According to LDA, CaAl2La (space group Fm-3m) (remark: without LO-TO splitting) has a highest optical phonon frequency at Γ of 228 1/cm.
According to PET-MAD-S 1.6+D3(BJ) (machine-learned potential), cubic PoO₂ (space group Fm3̄m, cubic) (remark: without LO-TO splitting) has a highest optical phonon frequency at Γ of 462 1/cm.
At the MACE-MPA-0 (machine-learned potential) level, monoclinic ZrSnSi₂O₇ (space group C2, monoclinic) (on the lattice of SnZrGe2O7) (remark: without LO-TO splitting) shows a highest optical phonon frequency at Γ of 913 1/cm.
According to PBEsol, cubic CaSiO3 perovskite (space group Pm-3m) (remark: without LO-TO splitting) has a highest optical phonon frequency at Γ of 735 1/cm.